DFT results

With r2SCAN+rVV10, we obtain for glassy Se0.52Te0.4Ge0.08 (remark: a learned potential made the glass) a harmonic lattice specific heat CV at 100 K of 0.196 kJ/(kg K), a harmonic lattice specific heat CV at 150 K of 0.223 kJ/(kg K), a harmonic lattice specific heat CV at 200 K of 0.235 kJ/(kg K), a harmonic lattice specific heat CV at 250 K of 0.242 kJ/(kg K), a harmonic lattice specific heat CV at room temperature of 0.246 kJ/(kg K) and a harmonic lattice specific heat CV at 400 K of 0.249 kJ/(kg K). Calculations on amorphous Si35N33H21C11 at 2.278 g/cm³ with r2SCAN+rVV10 (remark: a learned potential made the glass) yield a harmonic lattice specific heat CV at 500 K of 1.11 kJ/(kg K) and a harmonic lattice specific heat CV at 600 K of 1.20 kJ/(kg K). With r²SCAN, we obtain for amorphous Fe82B12Ga6 (remark: a learned potential made the glass) a harmonic lattice specific heat CV at 100 K of 0.233 kJ/(kg K), a harmonic lattice specific heat CV at 150 K of 0.326 kJ/(kg K), a harmonic lattice specific heat CV at 200 K of 0.379 kJ/(kg K), a harmonic lattice specific heat CV at 250 K of 0.410 kJ/(kg K), a harmonic lattice specific heat CV at room temperature of 0.430 kJ/(kg K) and a harmonic lattice specific heat CV at 400 K of 0.453 kJ/(kg K). Calculations on glassy Te0.63Ge0.13Sn0.13Si0.11 with r2SCAN+rVV10 (remark: a learned potential made the glass) yield a harmonic lattice specific heat CV at 500 K of 0.227 kJ/(kg K) and a harmonic lattice specific heat CV at 600 K of 0.228 kJ/(kg K). With r2SCAN+rVV10, we obtain for glassy La0.51Nb0.49Ox (remark: a learned potential made the glass) a harmonic lattice specific heat CV at 100 K of 0.184 kJ/(kg K), a harmonic lattice specific heat CV at 150 K of 0.263 kJ/(kg K), a harmonic lattice specific heat CV at 200 K of 0.321 kJ/(kg K), a harmonic lattice specific heat CV at 250 K of 0.363 kJ/(kg K), a harmonic lattice specific heat CV at room temperature of 0.394 kJ/(kg K) and a harmonic lattice specific heat CV at 400 K of 0.432 kJ/(kg K). Calculations on glassy Hf0.55Sc0.45Ox with r2SCAN+rVV10 (remark: a learned potential made the glass) yield a harmonic lattice specific heat CV at 100 K of 0.138 kJ/(kg K), a harmonic lattice specific heat CV at 150 K of 0.216 kJ/(kg K), a harmonic lattice specific heat CV at 200 K of 0.278 kJ/(kg K), a harmonic lattice specific heat CV at 250 K of 0.324 kJ/(kg K), a harmonic lattice specific heat CV at room temperature of 0.357 kJ/(kg K) and a harmonic lattice specific heat CV at 400 K of 0.398 kJ/(kg K). Calculations on glassy aluminum calcium oxynitride (Al0.8Ca0.2O0.685N0.476) with r2SCAN+rVV10 (remark: a learned potential made the glass) yield a harmonic lattice specific heat CV at 100 K of 0.233 kJ/(kg K), a harmonic lattice specific heat CV at 150 K of 0.401 kJ/(kg K), a harmonic lattice specific heat CV at 200 K of 0.548 kJ/(kg K), a harmonic lattice specific heat CV at 250 K of 0.667 kJ/(kg K), a harmonic lattice specific heat CV at room temperature of 0.760 kJ/(kg K) and a harmonic lattice specific heat CV at 400 K of 0.887 kJ/(kg K). With r2SCAN+rVV10, we obtain for amorphous Si88Zr12 oxynitride with 83% N (remark: a learned potential made the glass) a harmonic lattice specific heat CV at 500 K of 0.841 kJ/(kg K) and a harmonic lattice specific heat CV at 600 K of 0.900 kJ/(kg K). Calculations on glassy Hf0.79Al0.15La0.06Ox with r2SCAN+rVV10 (remark: a learned potential made the glass) yield a harmonic lattice specific heat CV at 500 K of 0.349 kJ/(kg K) and a harmonic lattice specific heat CV at 600 K of 0.361 kJ/(kg K). With r²SCAN, we obtain for non-crystalline Fe0.74B0.26 (remark: a learned potential made the glass) a harmonic lattice specific heat CV at 500 K of 0.525 kJ/(kg K) and a harmonic lattice specific heat CV at 600 K of 0.536 kJ/(kg K). With r²SCAN, we obtain for non-crystalline Fe0.62B0.31C0.07 (remark: a learned potential made the glass) a harmonic lattice specific heat CV at 500 K of 0.588 kJ/(kg K) and a harmonic lattice specific heat CV at 600 K of 0.604 kJ/(kg K). With r²SCAN, we obtain for glassy Zr0.5Mo0.38N0.12 (remark: a learned potential made the glass; some cells are partly ordered) a harmonic lattice specific heat CV at 500 K of 0.288 kJ/(kg K) and a harmonic lattice specific heat CV at 600 K of 0.291 kJ/(kg K). With r2SCAN+rVV10, we obtain for glassy aluminum hafnium oxynitride (Al0.56Hf0.44O0.688N0.688) (remark: a learned potential made the glass) a harmonic lattice specific heat CV at 100 K of 0.129 kJ/(kg K), a harmonic lattice specific heat CV at 150 K of 0.203 kJ/(kg K), a harmonic lattice specific heat CV at 200 K of 0.267 kJ/(kg K), a harmonic lattice specific heat CV at 250 K of 0.319 kJ/(kg K), a harmonic lattice specific heat CV at room temperature of 0.359 kJ/(kg K) and a harmonic lattice specific heat CV at 400 K of 0.413 kJ/(kg K). With r²SCAN, we obtain for non-crystalline Co0.62P0.24Si0.14 (remark: a learned potential made the glass) a harmonic lattice specific heat CV at 500 K of 0.495 kJ/(kg K) and a harmonic lattice specific heat CV at 600 K of 0.503 kJ/(kg K). Calculations on amorphous Ti30Nb26Ta24Hf20 oxide with r2SCAN+rVV10 (remark: a learned potential made the glass) yield a harmonic lattice specific heat CV at 500 K of 0.465 kJ/(kg K) and a harmonic lattice specific heat CV at 600 K of 0.482 kJ/(kg K). Calculations on amorphous Co56Fe23B21 with r²SCAN (remark: a learned potential made the glass) yield a harmonic lattice specific heat CV at 100 K of 0.227 kJ/(kg K), a harmonic lattice specific heat CV at 150 K of 0.324 kJ/(kg K), a harmonic lattice specific heat CV at 200 K of 0.384 kJ/(kg K), a harmonic lattice specific heat CV at 250 K of 0.421 kJ/(kg K), a harmonic lattice specific heat CV at room temperature of 0.446 kJ/(kg K) and a harmonic lattice specific heat CV at 400 K of 0.474 kJ/(kg K). With r²SCAN, we obtain for non-crystalline Co0.72Ta0.12B0.11Fe0.05 (remark: a learned potential made the glass) a harmonic lattice specific heat CV at 500 K of 0.350 kJ/(kg K) and a harmonic lattice specific heat CV at 600 K of 0.355 kJ/(kg K). Calculations on glassy silicon boron oxynitride (Si0.84B0.16O0.364N1.037) with r2SCAN+rVV10 (remark: a learned potential made the glass) yield a harmonic lattice specific heat CV at 100 K of 0.180 kJ/(kg K), a harmonic lattice specific heat CV at 150 K of 0.333 kJ/(kg K), a harmonic lattice specific heat CV at 200 K of 0.476 kJ/(kg K), a harmonic lattice specific heat CV at 250 K of 0.602 kJ/(kg K), a harmonic lattice specific heat CV at room temperature of 0.711 kJ/(kg K) and a harmonic lattice specific heat CV at 400 K of 0.879 kJ/(kg K). Calculations on glassy Ga0.61In0.15Zn0.13Si0.11Ox with r2SCAN+rVV10 (remark: a learned potential made the glass) yield a harmonic lattice specific heat CV at 500 K of 0.571 kJ/(kg K) and a harmonic lattice specific heat CV at 600 K of 0.593 kJ/(kg K). With r2SCAN+rVV10, we obtain for glassy Si0.37La0.36Hf0.27Ox (remark: a learned potential made the glass) a harmonic lattice specific heat CV at 500 K of 0.441 kJ/(kg K) and a harmonic lattice specific heat CV at 600 K of 0.459 kJ/(kg K). Calculations on glassy Ta0.56Ga0.3Hf0.14Ox with r2SCAN+rVV10 (remark: a learned potential made the glass) yield a harmonic lattice specific heat CV at 100 K of 0.138 kJ/(kg K), a harmonic lattice specific heat CV at 150 K of 0.202 kJ/(kg K), a harmonic lattice specific heat CV at 200 K of 0.251 kJ/(kg K), a harmonic lattice specific heat CV at 250 K of 0.289 kJ/(kg K), a harmonic lattice specific heat CV at room temperature of 0.318 kJ/(kg K) and a harmonic lattice specific heat CV at 400 K of 0.356 kJ/(kg K). Calculations on glassy Se0.56Ge0.26Sb0.13As0.05 with r2SCAN+rVV10 (remark: a learned potential made the glass) yield a harmonic lattice specific heat CV at 100 K of 0.213 kJ/(kg K), a harmonic lattice specific heat CV at 150 K of 0.253 kJ/(kg K), a harmonic lattice specific heat CV at 200 K of 0.272 kJ/(kg K), a harmonic lattice specific heat CV at 250 K of 0.281 kJ/(kg K), a harmonic lattice specific heat CV at room temperature of 0.287 kJ/(kg K) and a harmonic lattice specific heat CV at 400 K of 0.293 kJ/(kg K). Calculations on glassy silicon aluminum oxynitride (Si0.95Al0.05O0.067N1.272) with r2SCAN+rVV10 (remark: a learned potential made the glass) yield a harmonic lattice specific heat CV at 500 K of 0.956 kJ/(kg K) and a harmonic lattice specific heat CV at 600 K of 1.03 kJ/(kg K). With r2SCAN+rVV10, we obtain for glassy Si0.81P0.19Ox (remark: a learned potential made the glass) a harmonic lattice specific heat CV at 100 K of 0.261 kJ/(kg K), a harmonic lattice specific heat CV at 150 K of 0.408 kJ/(kg K), a harmonic lattice specific heat CV at 200 K of 0.533 kJ/(kg K), a harmonic lattice specific heat CV at 250 K of 0.639 kJ/(kg K), a harmonic lattice specific heat CV at room temperature of 0.729 kJ/(kg K) and a harmonic lattice specific heat CV at 400 K of 0.868 kJ/(kg K).